DFT results

compound	symmetry	method	result
intermetallic Li$_2$Sn$_5$	#127	r2SCAN	unscreened Drude ħω_p 7.64 eV; smallest principal Drude plasma energy ħω_p 7.56 eV; lowest bulk plasmon energy 14.14 eV; −ε′/ε″ (633 nm) 2.0; solar absorptance of an opaque sample 13 %; luminous transmittance T$_{lum}$ for a 10 nm thin film 18 %
intermetallic Sc$_2$PtAu	#38	r2SCAN	real relative permittivity (n² − k²) at 633 nm -3.5; imaginary dielectric function ε$_2$(633 nm) 14
intermetallic Ti$_2$Rh$_3$In$_2$	#166	r2SCAN	3d orbital population per Ti atom (occupied states) 2.7; titanium 3d band centre (filled states only, Fermi level at zero) -2.64 eV; 4d orbital population per Rh atom (occupied states) 8.3; rhodium 4d band centre (filled states only, Fermi level at zero) -3.14 eV; 5s orbital population per In atom (occupied states) 1.1; indium 5s band centre (filled states only, Fermi level at zero) -6.39 eV
RbLi2H3	I4/mmm, tetragonal	r2SCAN	average volume per atom 13.2 A^3/atom
Sr2MgAu3Sb4	P-4m2	r2SCAN+rVV10	CIELAB lightness L* 72; a* 0.00; CIELAB yellow-blue coordinate b* -1; C*$_{ab}$ 1
CaMgO$_6$Si$_2$	#15	r2SCAN	electron density-of-states effective mass 0.49 m0; conduction band effective density of states N$_c$ at 300 K 8.5e+18 per cm³; spacing of the two lowest CBs 2.31 eV; hole effective mass m$_p$* 6.7 m0; m$_{dh}$* 9.2 m0; effective density of states in the valence band at 300 K 7e+20 per cm³
intermetallic Hf$_6$RuAl$_2$	#189	r2SCAN	mean interband ε″ (800–2500 nm) 34
intermetallic Pd$_3$AuSn$_2$	#164	r2SCAN	formation enthalpy -0.39 eV atom⁻¹